First-principles data

According to BEEF-vdW, monoclinic Al5Ga5CdO16 (space group Cm) (remark: doubtful: it includes the strain energy of another functional's geometry) has a formation energy from the elements of -2.33 eV atom⁻¹. At the PET-OMat-S (machine-learned potential) level, tetragonal RuWV4 (space group P4/mmm) shows a formation energy from the elements of -0.21 eV atom⁻¹. At the PET-OMAD-S (machine-learned potential) level, K4SrCd3Bi4 (space group I-42m) shows a formation energy from the elements of -0.41 eV atom⁻¹. At the r²SCAN+D3(BJ) level, an isolated sheet of rhombohedral PtSn2S6 (space group R-3) (1 layer) shows a formation energy from the elements of -0.52 eV atom⁻¹. According to rVV10, orthorhombic GeSeTe (space group Pmm2) has a formation energy from the elements of -0.07 eV atom⁻¹. According to PET-OMat-S (machine-learned potential), tetragonal ordered Hf0.8Zr0.2C (space group I4/m) has a formation energy from the elements of -0.99 eV atom⁻¹. At the r²SCAN+SOC level, monoclinic Mo3Zr2Ge4 (space group P21/c) (remark: doubtful: it includes the strain energy of another functional's geometry) shows a formation energy from the elements of -0.49 eV atom⁻¹. According to MACE-MPA-0 (machine-learned potential), triclinic Ir2Ca5SrO12 (space group P1) has a formation energy from the elements of -2.27 eV atom⁻¹. According to MACE-MPA-0 (machine-learned potential), CaLa2Ni4Ga2 (space group C2/m) has a formation energy from the elements of -0.47 eV atom⁻¹. According to HSE, tetragonal GaZn3Ca (space group I4mm) (remark: doubtful: it includes the strain energy of another functional's geometry) has a formation energy from the elements of -0.26 eV atom⁻¹. At the SCAN+rVV10 level, orthorhombic ZrHfS (space group Imm2) (remark: doubtful: it includes the strain energy of another functional's geometry) shows a formation energy from the elements of -1.22 eV atom⁻¹. According to r²SCAN+SOC, orthorhombic Zn2Ca2Sr5Ba3 (space group Imm2) has a formation energy from the elements of -0.05 eV atom⁻¹. At the r²SCAN level, monoclinic Ni2Zr3HfGe2Si2 (space group Cm) shows a formation energy from the elements of -0.90 eV atom⁻¹. At the GGA-PBEsol level, a sheet of PtV2Te6 (space group C2/m) (1 layer) (remark: doubtful: it includes the strain energy of another functional's geometry) shows a formation energy from the elements of -0.22 eV atom⁻¹. According to r²SCAN+rVV10, HfMn2Pt9 (space group P4/mmm) has a formation energy from the elements of -0.73 eV atom⁻¹. At the PET-OMAD-S (machine-learned potential) level, orthorhombic Ti2HfZr3Ge2P (space group Amm2) shows a formation energy from the elements of -0.96 eV atom⁻¹.